DFT results

rVV10 predicts that HfZr2S2Se4 in P3m1 (-0.75% (0001) biaxial strain) has an E_strained − E_unstrained of 1.210 meV atom⁻¹ and an average in-plane stress (tensile positive) of -1.048 GPa. GFN1-xTB (tight binding) predicts that ordered WS0.75Se1.25 in P3m1 (+2.4% (0001) biaxial strain) has an E_strained − E_unstrained of 13.36 meV atom⁻¹ and an average in-plane stress (tensile positive) of 4.740 GPa. r²SCAN predicts that AgBiOSe in P4/nmm (+1.5% (110) biaxial strain) has an E_strained − E_unstrained of 3.826 meV atom⁻¹ and an average in-plane stress (tensile positive) of 2.089 GPa. DFT-LDA predicts that rocksalt magnesium monoxide (+1.2% (110) biaxial strain) has an E_strained − E_unstrained of 2.998 meV atom⁻¹ and an average in-plane stress (tensile positive) of 4.768 GPa.